First-principles data

When B2 IrSc [Pm-3m, No. 221] is calculated with r2SCAN, the ρ(300 K) is 3 μΩ·cm.
We ran PBEsol + SOC on LaPdAu4 [P-6m2] and found that its ρ(300 K) is 29 μΩ·cm.
When Ti2HfN3 [Immm, No. 71] is calculated with r2SCAN, the ρ(300 K) is 23 μΩ·cm.
We ran PBEsol on Zn2Mn [I4_1/amd, No. 141] and found that its ρ(300 K) is 20 μΩ·cm.